{"compound": "Ti3NbGe5Si3", "space_group": "No. 3", "system": "substitutional Cu impurity at the Ge site (next to 4 Ge, 1 Nb, 5 Si and 4 Ti), 1 in 15", "method": "r²SCAN+SOC", "density of states within about 0.4 eV of the Fermi energy [states/eV per atom]": 0.362}
{"compound": "LaY2Fe9", "space_group": "No. 166", "method": "HSE06 hybrid DFT", "density of states within about 0.4 eV of the Fermi energy [states/eV per atom]": 0.571, "spin polarization P close to the Fermi level [%]": -57.97, "maximum site-projected spin moment [Bohr magnetons]": 2.823}